DFT results

- the reaction Mo(C6H6)* → Mo(cyclo[CCHCHCHCHCH])* + H* on Si-terminated hexagonal MoSi2(10-11): optB88-vdW//rev-vdW-DF2 (remark: this method puts whole depositions too far uphill) ΔE of reaction with adsorbates at infinite separation 0.37 eV